Relaxed structures from a DFT study of MoCl5 adsorbed on bare Cu(100)

They can include metastable forms and reference structures, such as a clean host or a free molecule. Learned potentials proposed many of the starting structures, and made any amorphous part.

A slab (Cl5Cu64Mo, net moment 2.7 μB), relaxed in r2SCAN+rVV10 with the first 32 atoms held:
70
Lattice="10.07 0 0 0 10.07 0 0 0 26" pbc="T T F"
Cu 1.259 1.259 5
Cu 3.776 1.259 5
Cu 6.294 1.259 5
Cu 8.811 1.259 5
Cu 1.259 3.776 5
Cu 3.776 3.776 5
Cu 6.294 3.776 5
Cu 8.811 3.776 5
Cu 1.259 6.294 5
Cu 3.776 6.294 5
Cu 6.294 6.294 5
Cu 8.811 6.294 5
Cu 1.259 8.811 5
Cu 3.776 8.811 5
Cu 6.294 8.811 5
Cu 8.811 8.811 5
Cu 0 0 6.78
Cu 2.518 0 6.78
Cu 5.035 0 6.78
Cu 7.553 0 6.78
Cu 0 2.518 6.78
Cu 2.518 2.518 6.78
Cu 5.035 2.518 6.78
Cu 7.553 2.518 6.78
Cu 0 5.035 6.78
Cu 2.518 5.035 6.78
Cu 5.035 5.035 6.78
Cu 7.553 5.035 6.78
Cu 0 7.553 6.78
Cu 2.518 7.553 6.78
Cu 5.035 7.553 6.78
Cu 7.553 7.553 6.78
Cu 1.256 1.249 8.552
Cu 3.779 1.273 8.576
Cu 6.288 1.279 8.592
Cu 8.807 1.254 8.572
Cu 1.25 3.772 8.562
Cu 3.777 3.771 8.559
Cu 6.299 3.775 8.574
Cu 8.803 3.783 8.571
Cu 1.27 6.304 8.589
Cu 3.773 6.299 8.567
Cu 6.308 6.301 8.626
Cu 8.801 6.3 8.588
Cu 1.277 8.8 8.586
Cu 3.779 8.803 8.577
Cu 6.297 8.804 8.583
Cu 8.801 8.8 8.583
Cu 0.006 0.004 10.297
Cu 2.508 0.016 10.294
Cu 5.029 0.03 10.285
Cu 7.551 0.02 10.323
Cu 0.009 2.502 10.289
Cu 2.483 2.495 10.288
Cu 7.572 2.494 10.321
Cu 0.018 5.032 10.312
Cu 2.482 5.008 10.291
Cu 5.02 5.046 10.288
Cu 0.027 7.558 10.305
Cu 5.025 2.507 10.387
Cu 7.565 5.028 10.366
Cu 2.513 7.545 10.403
Cu 5.054 7.572 10.355
Cu 7.575 7.568 10.42
Cl 4.601 4.047 12.353
Cl 4.031 7.571 12.438
Cl 8.008 4.581 12.562
Mo 6.082 6.097 12.572
Cl 7.562 8.033 12.654
Cl 5.854 5.996 14.863

A slab (Cl5Cu64Mo, net moment 2.4 μB), relaxed in rev-vdW-DF2 with the first 32 atoms held:
70
Lattice="10.204 0 0 0 10.204 0 0 0 26.3458" pbc="T T F"
Cu 1.276 1.276 5.066
Cu 3.826 1.276 5.066
Cu 6.378 1.276 5.066
Cu 8.928 1.276 5.066
Cu 1.276 3.826 5.066
Cu 3.826 3.826 5.066
Cu 6.378 3.826 5.066
Cu 8.928 3.826 5.066
Cu 1.276 6.378 5.066
Cu 3.826 6.378 5.066
Cu 6.378 6.378 5.066
Cu 8.928 6.378 5.066
Cu 1.276 8.928 5.066
Cu 3.826 8.928 5.066
Cu 6.378 8.928 5.066
Cu 8.928 8.928 5.066
Cu 0 0 6.87
Cu 2.551 0 6.87
Cu 5.102 0 6.87
Cu 7.653 0 6.87
Cu 0 2.551 6.87
Cu 2.551 2.551 6.87
Cu 5.102 2.551 6.87
Cu 7.653 2.551 6.87
Cu 0 5.102 6.87
Cu 2.551 5.102 6.87
Cu 5.102 5.102 6.87
Cu 7.653 5.102 6.87
Cu 0 7.653 6.87
Cu 2.551 7.653 6.87
Cu 5.102 7.653 6.87
Cu 7.653 7.653 6.87
Cu 1.271 1.28 8.67
Cu 3.835 1.284 8.683
Cu 6.366 1.289 8.692
Cu 8.935 1.284 8.686
Cu 1.27 3.827 8.681
Cu 3.846 3.827 8.746
Cu 6.36 3.827 8.711
Cu 8.955 3.827 8.713
Cu 1.271 6.374 8.67
Cu 3.835 6.369 8.683
Cu 6.366 6.364 8.692
Cu 8.935 6.37 8.686
Cu 1.267 8.929 8.665
Cu 3.834 8.929 8.678
Cu 6.376 8.929 8.681
Cu 8.917 8.929 8.662
Cu 2.562 2.534 10.435
Cu 7.674 2.55 10.438
Cu 2.563 5.119 10.436
Cu 7.674 5.104 10.439
Cu 2.544 7.682 10.416
Cu 5.102 7.675 10.448
Cu 7.654 7.657 10.429
Cu 10.184 7.679 10.416
Cu 2.543 10.175 10.415
Cu 5.102 10.182 10.448
Cu 7.654 10.2 10.429
Cu 10.184 10.178 10.416
Cu 10.187 2.531 10.509
Cu 10.187 5.123 10.508
Cu 5.119 2.535 10.555
Cu 5.12 5.117 10.556
Cl 1.619 2.124 12.529
Cl 1.628 5.534 12.531
Mo 3.46 3.825 12.689
Cl 5.152 2.091 12.81
Cl 5.161 5.549 12.813
Cl 3.166 3.823 14.976

A slab (Cl5Cu64Mo, net moment 2.6 μB), relaxed in vdW-DF2 with the first 32 atoms held:
70
Lattice="10.6168 0 0 0 10.6168 0 0 0 27.4118" pbc="T T F"
Cu 1.327 1.327 5.271
Cu 3.981 1.327 5.271
Cu 6.636 1.327 5.271
Cu 9.289 1.327 5.271
Cu 1.327 3.981 5.271
Cu 3.981 3.981 5.271
Cu 6.636 3.981 5.271
Cu 9.289 3.981 5.271
Cu 1.327 6.636 5.271
Cu 3.981 6.636 5.271
Cu 6.636 6.636 5.271
Cu 9.289 6.636 5.271
Cu 1.327 9.289 5.271
Cu 3.981 9.289 5.271
Cu 6.636 9.289 5.271
Cu 9.289 9.289 5.271
Cu 0 0 7.148
Cu 2.655 0 7.148
Cu 5.308 0 7.148
Cu 7.963 0 7.148
Cu 0 2.655 7.148
Cu 2.655 2.655 7.148
Cu 5.308 2.655 7.148
Cu 7.963 2.655 7.148
Cu 0 5.308 7.148
Cu 2.655 5.308 7.148
Cu 5.308 5.308 7.148
Cu 7.963 5.308 7.148
Cu 0 7.963 7.148
Cu 2.655 7.963 7.148
Cu 5.308 7.963 7.148
Cu 7.963 7.963 7.148
Cu 1.343 1.342 9.034
Cu 6.623 1.341 9.034
Cu 9.29 1.319 9.015
Cu 9.288 3.982 9.011
Cu 1.343 6.622 9.034
Cu 6.623 6.622 9.034
Cu 9.29 6.644 9.015
Cu 1.32 9.29 9.016
Cu 3.982 9.29 9.011
Cu 6.646 9.29 9.015
Cu 9.292 9.29 9.008
Cu 3.982 1.364 9.058
Cu 1.365 3.982 9.058
Cu 6.6 3.982 9.058
Cu 3.982 6.599 9.058
Cu 3.981 3.982 9.162
Cu 8.005 2.652 10.831
Cu 10.577 2.653 10.827
Cu 8.005 5.311 10.831
Cu 10.577 5.31 10.827
Cu 2.654 8.004 10.831
Cu 5.312 8.004 10.829
Cu 7.977 7.976 10.829
Cu 10.607 7.974 10.83
Cu 2.654 10.576 10.831
Cu 5.312 10.576 10.828
Cu 7.977 10.604 10.829
Cu 10.607 10.606 10.83
Cu 2.624 2.625 10.961
Cu 5.335 2.626 10.955
Cu 2.624 5.338 10.961
Cu 5.335 5.337 10.955
Cl 2.237 2.212 13.285
Cl 5.777 2.213 13.273
Cl 2.237 5.753 13.285
Cl 5.777 5.751 13.273
Mo 4.005 3.982 13.475
Cl 4.013 3.982 15.81
